First-principles data

Al host with Sn solute at T = 800 K
functional: r2SCAN
GB segregation free energy: -0.697 eV
most negative segregation energy: -0.892 eV
solute misfit volume: 11.1 Å³

Al host with Sr solute at T = 500 K
functional: r2SCAN
GB segregation free energy: -1.74 eV
most negative segregation energy: -2.55 eV
solute misfit volume: 25.8 Å³

Tl in Cu at 800 K
functional: r2SCAN
GB segregation free energy: -0.687 eV
most negative segregation energy: -1.13 eV
solute misfit volume: 12.2 Å³

Cu host with Cd solute at T = 650 K
functional: r2SCAN
GB segregation free energy: -0.498 eV
most negative segregation energy: -0.812 eV
solute misfit volume: 8.48 Å³